Calculated properties

r2SCAN predicts that Fe (#225) (two-up, two-down spin sequence) (remark: doubtful) has a ΔE vs. the FM-start solution of 229.9 meV per Fe atom.
SCAN+rVV10 predicts that FeCuAl (#129) (udud magnetic order) (remark: doubtful) has a ΔE vs. the FM-start solution of 390.4 meV per Fe atom.
PBEsol predicts that Zr2FeIr (#123) (++− spin pattern) (remark: doubtful) has a ΔE vs. the FM-start solution of 14.92 meV per Fe atom.
HSEsol predicts that TaFeTe2 (#156) (++− spin pattern) (remark: doubtful: it includes the strain energy of another functional's geometry) has a ΔE vs. the FM-start solution of -122.7 meV per Fe atom.
PBEsol gives FePd2Zn (I4/mmm) (spins up-up-down-down) (remark: doubtful) a ΔE vs. the FM-start solution of 71.13 meV per Fe atom.
HSE06 predicts that Fe4Ge (#87) (++− spin pattern) (remark: doubtful) has a ΔE vs. the FM-start solution of 443.8 meV per Fe atom.
HSE06 predicts that TiFeN (#129) (90° magnetic spiral) (remark: doubtful) has a ΔE vs. the FM-start solution of 409.0 meV per Fe atom.
r2SCAN+SOC gives FePd3B4 (#25) (++− spin pattern) (remark: doubtful) a ΔE vs. the FM-start solution of 0.864 meV per Fe atom.
PBEsol gives FeZn3O4 (#38) (++− spin pattern) (remark: doubtful) a ΔE vs. the FM-start solution of 2.223 meV per Fe atom.
PBEsol predicts that Na2FeBr4 (Cmmm) (spins 120° spiral) (remark: doubtful) has a ΔE vs. the FM-start solution of 30.32 meV per Fe atom.
LDA predicts that FePdSe4 (#12) (++− spin pattern) (remark: doubtful) has a ΔE vs. the FM-start solution of 18.60 meV per Fe atom.
vdW-DF2 gives Fe2RuNi2Cu (#5) (++− spin pattern) (remark: doubtful) a ΔE vs. the FM-start solution of 53.04 meV per Fe atom.
PBEsol predicts that ZrFeOs2B2 (#65) (++− spin pattern) (remark: doubtful) has a ΔE vs. the FM-start solution of 31.10 meV per Fe atom.
vdW-DF-cx predicts that FeIr6Al (#123) (120° magnetic spiral) (remark: doubtful) has a ΔE vs. the FM-start solution of -16.69 meV per Fe atom.
r2SCAN gives langasite-type Sr3Fe3Si2NbO14 (magnetic moments in a 120° arrangement) a ΔE vs. the FM-start solution of -37.97 meV per Fe atom.
rVV10 predicts that Ba2ScFeO6 (#123) (120° magnetic spiral) (remark: doubtful) has a ΔE vs. the FM-start solution of 73.33 meV per Fe atom.
SCAN+rVV10 gives NbFe4Rh (#216) (two-up, two-down spin sequence) (remark: doubtful) a ΔE vs. the FM-start solution of 286.3 meV per Fe atom.
WC gives FeNiAs (#189) (magnetic moments in a 120° arrangement) (remark: doubtful) a ΔE vs. the FM-start solution of -23.11 meV per Fe atom.
LDA gives Ta2VFe3 (R-3m) (spins 120° order) (remark: doubtful: it includes the strain energy of another functional's geometry) a ΔE vs. the FM-start solution of -10.41 meV per Fe atom.
HSE06 predicts that Fe2IrZn (#65) (++− spin pattern) (remark: doubtful) has a ΔE vs. the FM-start solution of 109.7 meV per Fe atom.
mBEEF predicts that MoFeGa (#44) (++− spin pattern) (remark: doubtful: it includes the strain energy of another functional's geometry) has a ΔE vs. the FM-start solution of -90.74 meV per Fe atom.
HSE12 predicts that FePdSb (P4/nmm) (spins up-up-down-down) (remark: doubtful) has a ΔE vs. the FM-start solution of 161.1 meV per Fe atom.